rev-vdW-DF2 predicts that the H-elimination step cyclo[C(CH3)CH2CH2CH2CHCH]* → cyclo[C(CH3)CH2CH2CHCHCH]* + H* on an Mo(110) slab has a stretched C-H bond length in the TS geometry (bond breaking) of 1.49 Å, a ν‡ (magnitude of the imaginary frequency, fixed slab) of 899 1/cm, a net atomic Bader charges summed over the adsorbate in the transition state of -0.92 e and a zero-point energy correction to the forward activation energy of -0.14 eV. rev-vdW-DF2 predicts that the decomposition of surface-bound CH3C(C)C(CH3)CO to surface-bound CH2C(C)C(CH3)CO and hydrogen adatom on Ru(10-15) has a stretched C-H bond length in the TS geometry (bond breaking) of 1.44 Å, a ν‡ (magnitude of the imaginary frequency, fixed slab) of 847 1/cm, a net atomic Bader charges summed over the adsorbate in the transition state of -1.27 e and a zero-point energy correction to the forward activation energy of -0.13 eV.